Calculated properties

When AsBr₆CsPb [P312] is calculated with r2SCAN+rVV10, the formation energy per atom is -1.0 eV/atom.
When MgPd₄Si₃Sr₂ [P-4m2] is calculated with DFT (r2SCAN), the ħω_p is 4.41 eV, the root mean square (RMS) electron velocity on the Fermi surface is 5.17 ×10⁵ m/s, the resistivity–mean free path product (ρλ) is 14.1 ×10⁻¹⁶ Ω m², the smallest intraband plasma frequency is 3.58 eV, the largest principal value of ωp is 4.78 eV and the resistivity × MFP along the best axis is 11.7 ×10⁻¹⁶ Ω m².
We ran r2SCAN+rVV10 on Br₅CuHgRb₂ [Cmc2₁] and found that its calculated lowest direct bandgap including spin-orbit interaction is 0.65 eV.
We ran DFT (r2SCAN) on HfPt3Al [C2/m] and found that its ρλ along the worst axis is 30.3 ×10⁻¹⁶ Ω m².